PBEsol ΔSCF on r²SCAN+rVV10 geometries run on bare (110) face of RuAl, C atom (bonded to N and 2 C; C-N 1.35 Å, C-C 1.41 to 1.43 Å) of intact adsorbed benzotriazole, θ = 1.00 nm⁻² (remark: not checked against measurements) finished: core-level C 1s binding-energy shift (relative to C bonded to N and 2 C in gaseous benzotriazole, 1.36, 1.39 and 1.41 Å from its heavy neighbours, after adding the adsorbate-free surface's work function) = -1.54 eV
optB88-vdW//r²SCAN+rVV10 run on β-Si3N4(0001) with 6.0 OH and 6.0 NH per nm², reaction C4H12NSi* + H2 → C4H13NSi + H* at a full inhibitor layer of bis(dimethylamino)dimethylsilane (bound by SiMe2(NMe2)2 + H* → SiC4H12N* + C2H7N; 2.0 per nm²), 1.50 nm² cell (remark: r2SCAN+rVV10 missed its lab check on layers' densities and losses; the slab has a lower form) finished: Ea from the adsorbed state = 2.64 eV, saddle-point energy relative to the isolated reactants = 2.58 eV, energy change of reaction from isolated reactants to adsorbed products = 1.12 eV, overall reaction energy, separated reactants to separated products = 1.87 eV, ΔE_des (gaseous product) = 0.74 eV
optB88-vdW//rev-vdW-DF2 run on adsorbed HCOOH on Ni(111) (remark: the same calculation in rev-vdW-DF2 missed its lab check on binding energies) finished: Gibbs adsorption energy within the harmonic approximation at 200 °C and 10 Pa = 0.48 eV, Gibbs adsorption energy within the harmonic approximation at 300 °C and 10 Pa = 0.72 eV, Gibbs adsorption energy within the harmonic approximation at 400 °C and 10 Pa = 0.96 eV
DFT-r2SCAN run on cubic Mo (Im-3m), B_i, lowest-energy site, B coordinated by 6 Mo, relative to α-rhombohedral B (remark: this method missed its lab check on heats of solution) finished: dissolution energy neglecting zero-point vibrations = 1.71 eV
RPBE//rev-vdW-DF2 run on AlCl on Rh(211), slab area 1.07 × 10⁻¹⁴ cm² per cell (remark: not checked against measurements) finished: average chemisorption or physisorption energy per adsorbate at 13.1 per nm², negative if bound = -2.39 eV
CCSD(T)//ωB97X-D3(BJ) run on gaseous BaMe, name: methylbarium (remark: not checked against measurements) finished: vertical ionization potential = 4.69 eV, adiabatic ionization energy (AIE) = 4.67 eV, vertical electron affinity = 0.84 eV, adiabatic electron affinity Eea = 0.87 eV, anion vertical detachment energy = 0.86 eV
r²SCAN-D4//ωB97X-D3(BJ) run on gaseous GaEt3, name: triethylgallium (TEGa) (remark: not checked against measurements) finished: adiabatic ionization energy (AIE) = 7.67 eV
ωB97M-V//ωB97X-D3(BJ) run on the gas-phase dissociative electron attachment e⁻ + ZnH(OEt) → ZnH⁻ + OEt (remark: not checked against measurements; a structure keeps a stray imaginary mode) finished: thermochemical threshold at 0 K = 2.83 eV
HSE06 on r²SCAN geometries run on amorphous InGaZnO4 (cooled at 3 K/ps), Ga atom (bonded to 4 O; 3.85 Å from the defect) at an O vacancy (charge 0; the missing O was bonded to 2 In and 1 Zn; nearest metals Zn at 1.6 Å, In at 1.9 Å, In at 1.9 Å, Ga at 3.3 Å and Zn at 3.6 Å) (remark: such values missed their lab check; a learned potential made the glass) finished: ⁷¹Ga quadrupolar coupling constant C_Q = -28.1 MHz
r²SCAN ΔSCF on r²SCAN+rVV10 geometries run on gaseous ethane (C2H6), C atom (bonded to 3 H and C; one of 2 alike), free molecule finished: C 1s XPS binding energy on the vacuum scale with single-line experimental calibration = 290.72 eV, XPS chemical shift of C 1s vs. C bonded to 4 H in CH4(g) = -0.12 eV, C 1s XPS shift due to initial-state effects, relative to C with 4 bonded H neighbors in CH4 vapor = 0.20 eV, final-state component ΔE_final of the C 1s shift from C bonded to 4 H in CH4 gas = -0.32 eV
B3LYP-D4/C-PCM run on the first intermediate in the aqueous cleavage of the Si-N bond of Si(NH2)2(OH)-N(SiH3)2 (a cluster model of silicon nitride) by water (helped by H3PO4), 3 further explicit waters, etchant at 1 mol/L, associative path; at this point: adduct finished: Si–N distance to the leaving group = 1.757 angstrom
rev-vdW-DF2//r²SCAN+rVV10 run on bare Cu(111), inhibitor layer of FC6H4NH2 (bound by FC6H4NH2 → C6H5NF* + ½ H2), 1.48 nm² cell (remark: r2SCAN+rVV10 missed its lab check on layers' densities and losses) finished: reaction energy per added molecule from 4 to 4.7 per nm² = 0.17 eV
LAK on r²SCAN geometries run on amorphous Ga-Zn-O with Ga:Zn = 1:1, Ga atom (neighbours O at 1.77, 1.84 and 1.88 Å; H at 1.65 Å; nearest metal Zn at 2.66 Å; 1.65 Å from the defect) at an O vacancy holding two H (charge 0; as two H on metals; the missing O was bonded to 2 Ga and 2 Zn; nearest metals Ga at 1.9 Å, Zn at 2.3 Å, Zn at 2.7 Å, Zn at 3.0 Å and Ga at 3.0 Å) (remark: such values missed their lab check; a learned potential made the glass; the sign means little, as η is near 1) finished: ⁷¹Ga quadrupolar coupling constant C_Q = -19.7 MHz, electric field gradient asymmetry parameter = 0.90
r²SCAN on HSE06 geometries run on monoclinic HfO2 (P21/c), Mn on Hf's site, charge +1, spin 2, about C1 symmetry (remark: the ground state is unsure) finished: sum of Hf atomic spin populations = 0.00 electrons, sum of Mn atomic spin populations = 2.89 electrons, sum of O atomic spin populations = 1.11 electrons
RPBE + dilute-defect thermodynamics with r²SCAN vibrations run on AuAl (P21/m), interstitial Au, Au-Al dumbbell on Al's site, lowest such form found, cell with β = 92° (remark: not checked against measurements) finished: log10 of the equilibrium defect concentration per lattice site at 400 °C in the stoichiometric crystal = -10.6, log₁₀ of the thermal-equilibrium defect concentration per lattice site at 400 °C for an 0.2 at.% Al excess = -11.8, log₁₀ of the thermal-equilibrium defect concentration per lattice site at 400 °C for an 0.2 at.% Au excess = -8.6
LC-ωPBE-D3(BJ)/SMD//B3LYP-D4 with no outer waters run on reaction [Sb(OH)4]⁻ + C2H4O2 ⇌ [Sb(C2H3O2)(OH)3]⁻ + H2O in aqueous solution, ligand, in any protonation state: acetate (remark: not checked against measurements, and ωB97M-V/SMD's mean absolute error on binding constants is 8.1 log units) finished: log10 equilibrium constant (25 °C) = 8.0
rev-vdW-DF2 run on one N atom replacing one Si atom 1.5 Å under the Si-terminated (011) face of IrSi, axis convention b < a < c, N relaxes away from the substitutional site finished: vertical position of N above the clean surface's outermost atoms = 0.38 angstrom, distance of N from the ideal lattice position = 2.01 angstrom, r(N–nearest Si) = 1.73 angstrom, r(N–nearest Ir) = 2.01 angstrom, net Bader charge of N = -1.26 e, largest host-lattice atomic displacement u_max = 1.18 angstrom
r²SCAN on HSE06 geometries run on α-Al2O3 (R-3c), N_i, charge +2, spin 1/2, about C1 symmetry, nucleus: Al with 6 O at 1.81 to 2.03 Å, 2.55 Å from the atom with the most spin (remark: a lower, rearranged state exists; the isotropic part lacks core polarization) finished: ²⁷Al isotropic hyperfine coupling constant = 29.5 MHz, axial part b of the aluminum-27 hyperfine interaction (A∥ = A_iso + 2b) = 2.68 MHz
optB88-vdW//rev-vdW-DF2 run on SiI4* on the Ni-terminated δ-Ni2Si(100) surface (axes b < a < c) (remark: the same calculation in rev-vdW-DF2 missed its lab check; some starts fell apart, so it may be short-lived) finished: adsorption energy, with more negative values meaning stronger binding = -2.04 eV, reaction energy to form it from the gases HI, SiH4 and H2 = -4.78 eV
r²SCAN+rVV10 run on bare (10-10) face of GaN with −3.0% strain parallel to the surface, neutral Si atom on Ga's site, slab model with a 1.24 nm² lateral cell (remark: the reference has a trapped carrier, so it depends on that one's depth) finished: Bader charge of the Si atom (in the top atomic layer) = 2.36 e, Bader charge of the Si atom (in the second atomic layer) = 3.18 e, Bader charge of the Si atom (in the third atomic layer) = 3.17 e, Bader charge of the Si atom (in the fourth atomic layer) = 3.16 e
HSE06 on r²SCAN+rVV10 geometries run on vacancy-compensated Sr-doped Pca2₁ HfO2, Sr on 3.12% of cation sites and vacancies on 1.56% of O sites, lattice-matched to the polar phase's (111) plane under 0% biaxial strain, own minimum-energy orientation, cation disorder from a single Hf31SrO63 SQS (remark: not checked against measurements) finished: energy relative to the polar o-phase (Pca2_1) film = 0.0 meV per formula unit
rev-vdW-DF2 run on RuCl2(CO)2 on I/Ru(0001) at an I precoverage of 4.9 atoms/nm², slab area 1.02 × 10⁻¹⁴ cm² per cell (remark: this method missed its lab check on clean surfaces; it binds differently on the clean surface) finished: adsorption energy difference from the bare surface (positive if weaker) = 2.19 eV
ωB97M-V//ωB97X-D3(BJ) run on the gas-phase dissociation AsHBr2⁺ → AsBr2⁺ + H (remark: not checked against measurements) finished: ΔE of dissociation at 0 K = 1.48 eV
DFT-r2SCAN run on Cl replacing Sc at the coincidence heterointerface of Al3Sc(111) and the N-terminated (111) face of TiN, solute occupying the most open Sc site, one per 0.87 nm², surface cells matched 1:4, rotated by 0°, TiN strained -3.4% and -3.4% (remark: not checked against measurements; an idealized interface, with no sites tried inside the TiN) finished: E_seg relative to a substitutional site in bulk Al3Sc (negative if bound) = -1.25 eV
DFT (LDA) run on ZrO2 in the tetragonal P42/nmc structure with Sr replacing 3.12% of the cations, charge-balanced by vacancies on 1.56% of the O sites, lattice-matched to the polar phase's (111) plane under +2% biaxial strain, own minimum-energy orientation, cation disorder from a single Zr31SrO63 SQS (remark: not checked against measurements; the tetragonal cell is distorted, and is tetragonal only on average) finished: smallest pseudocubic lattice constant = 5.086 angstrom, bpc (apc ≤ bpc ≤ cpc) = 5.092 angstrom, longest pseudocubic lattice constant = 5.155 angstrom
HSE06 ΔSCF on r²SCAN+rVV10 geometries run on SiO2 (amorphous, 4.1 surface OH per nm²), C atom (in C3H6O; bonded to O and 2 C, and to O of the surface) of reacted acetone (inserted into a surface Si-O bond), θ = 0.69 nm⁻² (remark: not checked against measurements; one small patch, and a learned potential made the glass; the surface is metastable, as it has a lower form; other products may be lower) finished: core-level C 1s binding-energy shift (relative to C bonded to O and 2 C in gaseous acetone) = 0.68 eV
HSE06-D3(BJ)//r²SCAN+rVV10 run on fluorinated monoclinic ZrO2(-111), with 18.0 F per nm², etch step HF(g) → F (on 1 Zr) + H (on 1 O) (HF splitting its H-F bond, starting over Zr and O), simulation box with 1.33 nm² in-plane area (remark: a surface atom is also pulled from its site; the product has a lower form; the surface is metastable, as it has a lower form) finished: calculated Eg of the thin slab with adsorbed products, surface states included = 5.71 eV
r²SCAN-D4//ωB97X-D3(BJ) run on gas-phase dissociation GaMe(NH2)2 → GaMe(NH2) + NH2 (remark: not checked against measurements) finished: 0 K bond dissociation energy = 3.65 eV
optB88-vdW//rev-vdW-DF2 run on Al(CH3CH(CH2)CH3)2 adsorbed on Al/Ni-terminated NiAl(110) (remark: the same calculation in rev-vdW-DF2 missed its lab check) finished: formation energy E_f with respect to solid aluminum and gaseous CH4 and H2 = 3.44 eV
binary-encounter-Bethe (BEB) theory on Hartree-Fock orbitals with an ωB97M-V threshold run on gaseous SnClI2, name: chlorodiiodotin (remark: not checked against measurements) finished: total electron ionization cross section at 10 eV = 0.194 Å², total electron ionization cross section at 12 eV = 1.34 Å², total electron ionization cross section at 15 eV = 4.42 Å², total electron ionization cross section at 20 eV = 8.91 Å², total electron ionization cross section at 30 eV = 13.9 Å², total electron ionization cross section at 50 eV = 16.8 Å²
RPBE//rev-vdW-DF2 run on the reaction Al(acac)Cl2* → AlCl2* + acac* on Al-terminated θ-CuAl2(001), acac: acetylacetonate (remark: DFT didn't follow the whole path) finished: saddle-point energy with respect to the gaseous reactant = 0.61 eV
r²SCAN+rVV10 run on Cu2O(100) with 5.6 bridging OH per nm² (a model of copper's native oxide), reaction MoF6 → MoF5* + F*, 1.43 nm² cell finished: atoms-in-molecules (AIM) charge of the reacting Cu atom at the transition state = 0.70 e, atoms-in-molecules (AIM) charge of the reacting O atom at the transition state = -1.17 e, atoms-in-molecules (AIM) charge of the reacting Mo atom at the transition state = 2.83 e, atoms-in-molecules (AIM) charge of the reacting F atom at the transition state = -0.80 e